First-principles data

Within rev-vdW-DF2 with HSE06 band edges, a tin atom occupying a tellurium lattice site in Bi1 Sb1 Te3 (P2/m) (ordered alloy, Wyckoff 2n, coordinated by 1 Sb and 2 Bi at an average 3.04 Å, chemical potentials set to the elemental phases (all Δμ = 0)) (remark: an unsure finite-size correction; not checked against measurements) is found to have a ΔH$_{f}$ (E$_{F}$ = E$_{VBM}$ + E$_{g}$/2) of 0.85 eV and a q minimizing the formation energy E$_{f}$(q) at E$_{F}$ = E$_{g}$/2 above the VBM of -2 e.

Within hybrid DFT (HSE06), a fluorine–titanium defect pair ($\mathrm{F_{O}}$–$\mathrm{Ti_{Hf}}$) in monoclinic hafnia (charge -1, spin 1, on the O site with 3 Hf at a mean 2.08 Å, about C1 symmetry, nucleus: Ti with 6 O at 2.13 to 2.34 Å and 1 F at 2.22 Å, part of the defect and with the most spin) (remark: not checked against measurements) is found to have a ⁴⁷Ti quadrupolar coupling constant of 18.7 MHz and an asymmetry parameter η of 0.18.

Within PBE0-D3(BJ)/SMD//B3LYP-D4, the aqueous etch step in which OH⁻ breaks the Si-O bond of the Sn-silicate cluster Si(OH)$_{3}$-OSn(OH)$_{3}$ (plus 3 explicit H2O, etchant conc. 1 M, proceeding associatively) (remark: this method missed its lab check; includes the metal's uptake of water; the metal may hold too few waters; forms with a further bridge, which can be much lower, were left out) is found to have a Gibbs free energy of the reactant complex relative to the separated reactants at 25 °C of -90.2 kJ mol⁻¹, a ΔG at 25 °C from the separated reactants to the first transition state (Si–O bond formation with hydrogen transfer) of -15.8 kJ mol⁻¹, a G$_{rel}$ of the intermediate (adduct, 25 °C, separated reactants as reference) of -37.9 kJ mol⁻¹, a Gibbs free energy of TS2 (Si–O bond cleavage) relative to the separated reactants at 25 °C of -28.0 kJ mol⁻¹ and a Gibbs free energy of the product complex relative to the separated reactants at 25 °C of -78.0 kJ mol⁻¹.

The etch reaction NiO(s) + 2 HCl(g) + TMEDA(g) → NiCl2(TMEDA)(g) + H2O(g) (TMEDA = tetramethylethylenediamine) of NiO bulk phase (Fm-3m) was studied in RPBE//r²SCAN+rVV10 (remark: only r2SCAN+rVV10 has a lab check's verdict), where its net reaction energy per atom removed equals -1.66 eV.

An In atom (bonded to 6 O; 3.56 Å from the defect) at an O vacancy with one H 3.6 Å away (charge -1; as H on metal; the missing O was bonded to 2 In and 2 Zn; the metals nearest to the vacant site are In at 1.8 Å, In at 2.1 Å, Zn at 2.3 Å, Zn at 2.4 Å and In at 3.5 Å) in a-In–Ga–Zn–O with cation ratio In:Ga:Zn = 1:1:4 was studied in LAK on r²SCAN geometries (remark: such values missed their lab check, which had only other elements; a learned potential made the glass; it may ionize in a larger cell; metals trap two of the electrons, and in HSE06 such forms are almost never as stable as charge +1), where its ¹¹⁵In NQCC (C_Q) equals 189 MHz.

The etch step *TaF + *F → TaF2(g) (the Ta is an adatom, and takes F from the terrace) on Ta(110) with 0.8×10¹⁴ cm⁻² F adsorbed on the terrace (1.23 nm² supercell) was studied in r²SCAN+rVV10, where its Bader atomic charge of the reacting fluorine atom in the transition-state structure equals -0.77 e.

Within r²SCAN+rVV10, tetragonal Hf$_{0.5}$Zr$_{0.5}$O$_{2}$:Sc,P (P42/nmc, 6.25% Sc and 6.25% P relative to all cations) (fully relaxed Hf$_{14}$Zr$_{14}$Sc$_{2}$P$_{2}$O$_{64}$ supercell, one special quasi-random structure) (remark: the tetragonal cell is distorted, and is tetragonal only on average) is found to have an ECN of Sc of 6.4, an average first-shell bond length of Sc of 2.156 angstrom, an ECN of Hf of 6.3, an average first-shell bond length of Hf of 2.118 angstrom, an ECN of Zr of 6.4 and an average first-shell bond length of Zr of 2.138 angstrom.

Na on Mg's site next to a vacancy of Mg in MgO (Fm-3m) (charge 0, spin 3/2, about Cs symmetry, nucleus: O with 6 Mg at 2.07 to 2.14 Å, 5.83 Å from the atom with the most spin) was studied in hybrid DFT (HSE06), where its smallest-magnitude principal value of the ¹⁷O hyperfine tensor equals 1.12 MHz, its ¹⁷O A-tensor eigenvalue of intermediate magnitude equals 1.14 MHz, its principal component of A(¹⁷O) with the largest absolute value equals -4.79 MHz and its core-polarization contribution to the ¹⁷O isotropic hyperfine coupling constant equals 1.58 MHz.